Calculated properties

Calculations on a Ga atom (bonded to 4 O; 2.53 Å from the defect) at an O vacancy holding one H (charge -1; as H on metal; the missing O was bonded to 2 Ga and 1 Zn; nearest metals Ga at 1.4 Å, Ga at 1.4 Å, Zn at 1.9 Å, Ga at 3.8 Å and In at 3.8 Å) in amorphous InGaZnO4 of low density (5.24 g/cm³) with LAK on r2SCAN geometries (remark: such values missed their lab check; a learned potential made the glass; metals trap two of the electrons, and in HSE06 such forms are almost never as stable as charge +1) yield a NQCC C_Q for Ga-71 of -15.6 MHz.